Simulation summary

Crystal  Space group  Case  Method  Volume [Å³/atom]
RuMo₃  P4/mmm  -  r2SCAN  15
PbGa₄  I4/m  -  HSE06  21
BaGeO  R-3m  -  HSE06  27
GaAl3SbAs3  R3m  -1.2% uniaxial strain along [1-100]  PET-OMAD-S (machine-learned potential)  24